Calculated properties

crystal	space group	system	functional	result
CaMg5Cu2	No. 71	-	OFR2	density of states within about 0.2 eV of the Fermi energy 0.476 states/eV per atom
YRh4Ge2	P42/mnm	(001) surface, 9.6 Å film	DFT-HSE06	density of states within about 0.2 eV of the Fermi energy 0.669 states/eV per atom
ZrPtSe2Te2	No. 8	-	DFT-r2SCAN	density of states within about 0.2 eV of the Fermi energy 0.170 states/eV per atom
Zr2RhAu6(100) slab	No. 12	12.0 Å thick	HSE12s	density of states within about 0.2 eV of the Fermi energy 0.513 states/eV per atom
Sc3Pd2Ni(10-10) slab	No. 164	7.9 Å thick	DFT-HSE06	density of states within about 0.2 eV of the Fermi energy 0.666 states/eV per atom
BaCu2P2(100) slab	No. 129	8.5 Å thick	DFT-HSE06	density of states within about 0.2 eV of the Fermi energy 0.290 states/eV per atom
TiPtCuAl(110) slab	No. 216	6.5 Å thick	DFT-HSE06	density of states within about 0.2 eV of the Fermi energy 0.421 states/eV per atom
scandium monotelluride(110) slab	No. 129	11.3 Å thick	DFT-r2SCAN	density of states within about 0.2 eV of the Fermi energy 0.689 states/eV per atom
SrZn2InGa(100) slab	No. 107	8.8 Å thick	DFT (LDA)	density of states within about 0.2 eV of the Fermi energy 0.467 states/eV per atom
Ti4CoZn3(110) slab	No. 123	6.4 Å thick	DFT-r2SCAN	density of states within about 0.2 eV of the Fermi energy 0.637 states/eV per atom; spin polarization ratio near the Fermi energy -18.25 %; largest single-site spin moment (m_max) 1.673 μB
Ba2ZnAl2(010) slab	No. 71	13.7 Å thick	HISS+SOC	density of states within about 0.2 eV of the Fermi energy 0.600 states/eV per atom
Mg3Au2Zn(101) slab	No. 123	9.4 Å thick	r²SCAN+SOC	density of states within about 0.2 eV of the Fermi energy 0.376 states/eV per atom
Ir4Al	I4/m	-	r²SCAN+SOC	density of states within about 0.2 eV of the Fermi energy 0.734 states/eV per atom
Ca2Pt2In(100) slab	No. 15	14.5 Å thick	r²SCAN+SOC	density of states within about 0.2 eV of the Fermi energy 0.465 states/eV per atom
MnNi2Ga3(110) slab	No. 123	5.8 Å thick	DFT-PBEsol	density of states within about 0.2 eV of the Fermi energy 0.594 states/eV per atom; largest single-site spin moment (m_max) 3.388 μB
Fe4Zn3(001) slab	No. 139	10.0 Å thick	WC	density of states within about 0.2 eV of the Fermi energy 0.770 states/eV per atom; spin polarization ratio near the Fermi energy 9.97 %; largest single-site spin moment (m_max) 2.212 μB